Cs3KAg2Sb2 [Pm] / LDA (remark: doubtful: it includes the strain energy of another functional's geometry) / mixing energy relative to K2AgSb and Cs2AgSb in the Cmcm structure 9.370 meV atom⁻¹